1. α-cristobalite SiO2(101) with 4.9 F atoms per nm², etch step (*O)SiF3 + H(g) → *O• + SiHF3(g) (H• breaking the last Si-O back bond, from the Si side; once the site has reacted with 2 HF), surface unit cell of 1.63 nm²: rev-vdW-DF2//r2SCAN+rVV10 (remark: r2SCAN+rVV10 missed its lab check on barriers; semilocal DFT tends to lower or remove radicals' barriers) intrinsic activation energy (relative to the adsorbed reactant) 1.62 eV, energy of the transition state relative to the isolated reactants 1.58 eV, energy barrier of the back reaction from the adsorbed products 0.27 eV, maximum energy climb along the path through desorption, from any state to a later one 1.69 eV
2. diamond cubic Si (space group Fd-3m), C on Si's site next to interstitial N, charge 0, spin 1/2, about C1 symmetry, nucleus: Si with 1 N at 1.73 Å, 1 C at 1.91 Å and 1 Si at 2.37 Å, with the most spin: DD-PBE0 on HSE06 geometries atomic spin population (Voronoi partitioning) 0.379 electrons
3. TiN(001)/a-ZrO2/TiN(001) stack, Zr atom (bonded to 6 O at 2.04 to 2.23 Å; 5.5 Å into the amorphous ZrO2 from the electrode's outer plane) in a stack: r2SCAN meta-GGA (remark: one small model of the interface; the stack has a lower, rebuilt form) Bader partial charge q of zirconium (ground state) 2.67 e
4. interstitial O near the a-Al2O3/a-InGa3Zn2O8 interface, 1.6 Å from interface 2 in a-InGa3Zn2O8, bonded to 1 O for q = +2 and to 2 Ga + 1 Zn for q = -2: HSE06 hybrid DFT (remark: one site in one model; includes a wider rearrangement of the stack; not converged with the cell's size; this method missed its lab check) effective correlation energy U for defect charge q = +1 0.37 eV
5. TiN(111), with a full layer of O in the places of the next N, and H on one O in three, bis(ethylcyclopentadienyl)ruthenium adsorbed, 0.93 nm² cell: r2SCAN+rVV10 (remark: crowded by its periodic images) closest Ru···H contact, Ru of the molecule to H of the surface 2.65 Å, q_Bader of the adsorbed molecule 0.04 e
6. aqueous reaction Si(NH2)3-NH2 + H3PO4 + H3O⁺ (Si–N cleavage, silicon nitride cluster model), associative reaction path, 1 M etchant as a preformed complex, 3 added explicit waters: PBE0-D3(BJ)/SMD//B3LYP-D4 (remark: this method missed its lab check) free-energy change at 25 °C on going from the isolated reactants to the third transition state (formation of the Si-O bond) -91.6 kJ mol⁻¹, relative Gibbs energy of intermediate 4 (adduct, 25 °C, separated reactants taken as zero) -146.8 kJ mol⁻¹, Gibbs energy change from the separated reactants to the fifth intermediate (adduct) at 25 °C -141.3 kJ mol⁻¹, ΔG(isolated reactants → adduct IM6) at 25 °C -197.1 kJ mol⁻¹, Gibbs energy change from the separated reactants to the fifth transition state (Si–N bond rupture) at 25 °C -131.2 kJ mol⁻¹, product-complex free energy at 25 °C, referenced to the free reactants -194.7 kJ mol⁻¹
7. neutral Ti atom interacting with a second neutral Ti atom in vacuum, lowest state found, impact parameter b = 0, vs. E_cm: scalar-relativistic ωB97M-V (remark: not checked against measurements) distance of closest approach at 1000 eV 0.4899 Å, distance of closest approach at 3000 eV 0.3281 Å
8. Ru2Al3 (space group I4/mmm, tetragonal), Co at the Al position, 4e sublattice of Al: PBEsol + defect scattering theory (remark: not checked against measurements; the functionals differ widely) orientationally averaged specific residual resistivity (dilute limit) 50.6 μΩ cm per at.%
9. SiC (space group P63mc, hexagonal), 4H polytype, [2-1-10] uniaxial tension, all other stress components zero: RPBE true axial stress σ_t under 15% tensile strain 44.4 GPa, true axial stress σ_t under 17.5% tensile strain 47.9 GPa, true axial stress σ_t under 20% tensile strain 50.4 GPa, true axial stress σ_t under 22.5% tensile strain 52.2 GPa, true axial stress σ_t under 25% tensile strain 53.1 GPa, true axial stress σ_t under 27.5% tensile strain 53.5 GPa
10. HCl* → Cl* + H* on Co/Si-terminated CoSi(100): r2SCAN+rVV10//rev-vdW-DF2 (remark: not checked against measurements; the slab's lower magnetic state isn't used) reaction energy relative to isolated adsorbed species, without coadsorbate interactions -0.99 eV
11. decomposition of adsorbed AlH(CH3)F to adsorbed AlHF and adsorbed CH3 on Al/Ir-terminated IrAl(110): RPBE//rev-vdW-DF2 (remark: this method puts whole depositions too far uphill; a bond is so stretched that an adsorbate may be little more than its pieces) reaction energy relative to isolated adsorbed species, without coadsorbate interactions 0.28 eV
12. CoSi2 (space group Fm-3m, cubic), suspended (111)-oriented film, 1.53 nm in thickness,, 15-atomic-layer slab, both surfaces Si-terminated, unrelaxed spacing of 0.77 Å to the subsurface Co layer, T = 300 K, transport along [10-1]: RPBE on rescaled r2SCAN geometries (remark: not checked against measurements) ballistic conductance per unit width 15.3 G₀/nm, Sharvin conductance per unit cross section G_Sh/A 0.763 ×10¹⁵ S/m², ballistic conductance per unit area relative to bulk 0.974, conductivity ratio σ/σ_bulk assuming equal, constant relaxation times 0.802
13. reaction TaCp(CO)2* → TaCp(CO)* + CO* on Al-terminated Al3Ta(110): RPBE//rev-vdW-DF2 (remark: this method puts whole depositions too far uphill) reaction energy relative to isolated adsorbed species, without coadsorbate interactions 0.30 eV
14. gas-phase reaction SrCp2 + HF → SrCpF + CpH: PBE0-D3(BJ) (remark: not checked against measurements) enthalpy change of the reaction at 298 K 3.4 kJ mol⁻¹, ΔS_rxn at 298 K and 1 bar 22 J/(mol K)
15. single gas-phase pair of neutral Zr and Lu atoms, lowest state found, impact parameter b = 0, vs. E_cm: scalar-relativistic CCSD(T) (remark: not checked against measurements) distance of closest approach at 10 eV 1.673 Å, distance of closest approach at 30 eV 1.441 Å
16. amorphous InGaZnO4 cooled from the melt at 270 K/ps, In atom (bonded to 5 O; 3.05 Å from the defect) at interstitial H (charge +1; as a hydroxyl; nearest metals In at 2.7 Å, Zn at 2.8 Å, In at 2.8 Å, In at 3.1 Å and In at 3.1 Å): r2SCAN meta-GGA (remark: such values missed their lab check, which had only other elements; a learned potential made the glass; includes a lasting rearrangement of the glass) C_Q (e²qQ/h) of ¹¹⁵In -260 MHz, asymmetry parameter of the nuclear quadrupole interaction 0.56
17. wurtzite GaN alloyed with Sc at 25% of cation sites, with Sc filling contiguous (0001) planes in turn, no external stress, supercell composition Ga36Sc12N48: DFT-LDA (remark: not checked against measurements) ε_⊥^S (static, E ⊥ c) 10.97, static dielectric constant parallel to c at constant strain, ε_∥^S 11.82
18. O interstitial inside the layer of free-standing monolayer 2H-WSe2: HSE06 hybrid DFT (remark: such values missed their lab check) (0/−) defect level above the top of the valence band 2.33 eV, (0/−) defect level below the bottom of the conduction band -0.25 eV, defect level ε(0/-1) with respect to the vacuum level -3.15 eV
19. clean W(110), inhibitor layer of octylphosphonic acid (bound by OctPO3H2 → PC8H18O3* + ½ H2), 1.48 nm² surface unit cell: RPBE//r2SCAN+rVV10 (remark: r2SCAN+rVV10 missed its lab check on layers' densities and losses) reaction energy per newly adsorbed molecule as the surface density rises from 0 to 0.7 molecules/nm² -0.76 eV, reaction energy per newly adsorbed molecule as the surface density rises from 0.7 to 1.3 molecules/nm² -0.56 eV, reaction energy per newly adsorbed molecule as the surface density rises from 1.3 to 2 molecules/nm² -0.75 eV, reaction energy per newly adsorbed molecule as the surface density rises from 2 to 2.7 molecules/nm² -0.82 eV, reaction energy per newly adsorbed molecule as the surface density rises from 2.7 to 3.4 molecules/nm² -2.20 eV, reaction energy per newly adsorbed molecule as the surface density rises from 3.4 to 4 molecules/nm² -0.80 eV
20. the gas-phase reaction Ga(NMe2)3 → Ga(NMe2)2 + NMe2: ωB97M-V//PBE0-D3(BJ) (remark: not checked against measurements) ΔH_diss(298 K) of the bond 309.8 kJ mol⁻¹, Gibbs free energy change of the reaction at 298 K and 1 bar 249 kJ mol⁻¹, Gibbs free energy change of the reaction at 500 K and 1 bar 207 kJ mol⁻¹, Gibbs free energy change of the reaction at 700 K and 1 bar 166 kJ mol⁻¹
21. bixbyite In2O3 (space group Ia-3, cubic), defect pair of an O vacancy and a H interstitial defect, spin-polarized, total moment 0 μB at charge state +3 and 1 μB at charge state +2: DD-r2SCAN (remark: one charge is never the lowest (negative U); the pair isn't bound at some charges; from an extrapolated curve; such values missed their lab check) relaxation energy in charge state +2, from the equilibrium geometry of charge state +3 0.51 eV, dimensionless Huang–Rhys coupling constant S for the defect relaxing in charge state +2 from its charge +3 geometry 18
22. O2 adsorbed on Si-terminated ZrSi2(021) (axes c < a < b): r2SCAN+rVV10//rev-vdW-DF2 (remark: the same calculation in rev-vdW-DF2 missed its lab check on binding energies; some starts fell apart, so it may be short-lived) adsorption free energy in the harmonic approximation at 200 °C and 10 Pa -1.64 eV, adsorption free energy in the harmonic approximation at 300 °C and 10 Pa -1.40 eV, adsorption free energy in the harmonic approximation at 400 °C and 10 Pa -1.16 eV
23. initially clean AlN(10-10) with 2.2 adsorbed HCl molecules per nm², surface unit cell of 0.93 nm²: r2SCAN+rVV10 (remark: from a provisional projection) pre-modification mean ICOHP of the back bonds to Al that survive, at surface N that becomes bonded to 1 added H -6.81 eV, final-state average ICOHP of the unbroken back bonds to Al of surface N atoms having 1 added H neighbours -5.52 eV
24. ZnTe (space group F-43m), interstitial Na, in the growth that favours it most, with chemical potentials relative to the elements of -1.13 eV for Na: r2SCAN+rVV10 with HSE06 band edges (remark: a lower state may be missing; not checked against measurements) defect formation energy at the valence band maximum (q = +1) -0.20 eV, formation energy ΔE_f with the Fermi level at the center of the bandgap 0.96 eV
25. beta-Ga2O3 (space group C2/m, monoclinic), N interstitial defect, M_tot = 1 μ_B at q = 0, M_tot = 0 μ_B at q = -1, metastable state at q = 0: HSE06 hybrid DFT (remark: the carrier changes its orbital on the way; the host also self-traps holes; such barriers missed their lab check, and real ones can be far lower) Marcus barrier for valence-band hole capture by the -1 charge state 0.17 eV
26. HfZrO4 (space group Pc), Au on Hf's site, polar orthorhombic phase, Hf and Zr in alternate (001) planes, charge -3, atom: O with 2 Zr at 2.05 to 2.17 Å and 1 Hf at 2.07 Å, 2.4 Å from the defect: r2SCAN ΔSCF (remark: such values missed their lab check) O 1s core-level shift relative to the same site in the perfect crystal -1.13 eV, ΔE_B(O 1s) relative to the perfect-crystal O site average -0.91 eV, initial-state contribution to the O 1s core-level shift relative to the same site in the perfect crystal -1.06 eV, final-state relaxation contribution to the O 1s BE shift from the perfect-lattice value at the same site -0.07 eV
27. a Si dangling bond (backed by three Si) with added OH near the interface of Al2O3 on Si(001), 0.9 Å into the Si from interface 1, the upper (001) face of Si against Al2O3: HISS (remark: one site in one model; the site was built around H, so may be tight; a lower structure may be missing; the passivant also bonds to other atoms; not checked against measurements) binding energy of OH at the defect relative to a free OH radical (positive if bound), same charge 0 before and after 4.64 eV, binding energy (positive if bound) relative to a free OH radical (Fermi level at the VBM of Si) 4.47 eV, binding energy (positive if bound) relative to a free OH radical (Fermi level at mid-gap of Si) 4.64 eV, binding energy (positive if bound) relative to a free OH radical (Fermi level at the CBM of Si) 4.10 eV
28. gaseous MoO2Cl2(py)⁻, doublet, anion of: dichlorodioxo(pyridine)molybdenum: ωB97X-D3(BJ) integrated spin density on each O atom (Hirshfeld partitioning) 0.06, integrated spin density on each Cl atom (Hirshfeld partitioning) 0.05, Hirshfeld spin population on the pyridine ligand 0.04
29. CNH on a C54 TiSi2(131) surface terminated by both Si and Ti atoms (indexed with a < b < c): rev-vdW-DF2 (remark: this method missed its lab check) formation energy relative to CH4(g), NH3(g) and H2(g) 1.23 eV
30. gas-phase reaction Ge(OiPr)4 + H2O → Ge(OH)(OiPr)3 + iPrOH: r2SCAN-D4//PBE0-D3(BJ) (remark: not checked against measurements) enthalpy change of the reaction at 298 K 6.0 kJ mol⁻¹
31. tungstenite (WS2) (space group P63/mmc, hexagonal), P interstitial defect: HSE06 hybrid DFT (remark: a lower state may be missing; this method missed its lab check) (0/−) defect level above the top of the valence band 0.15 eV, (0/−) defect level below the bottom of the conduction band 1.44 eV
32. B1 TiC, defect pair of B at the C position and a C vacancy, at the global minimum of its migration energy profile: r2SCAN meta-GGA (remark: a rival form or path lies close; not checked against measurements) defect relaxation volume 2.9 Å3